Calculated properties

[harmonic transition-state theory on RPBE//rev-vdW-DF2] reaction Al(N(CH3)2)(C2H5)* → Al(N(CH3)2)* + C2H5* on Al-terminated D023-ZrAl3(110): base-10 logarithm of the forward reaction rate constant in s⁻¹ at 200 °C = 5.1, base-10 logarithm of the forward reaction rate constant in s⁻¹ at 300 °C = 6.4, base-10 logarithm of the forward reaction rate constant in s⁻¹ at 400 °C = 7.4, log10 of the reverse rate coefficient in s⁻¹ per surface site at 300 °C, for unit coverages of the reacting species = 10.6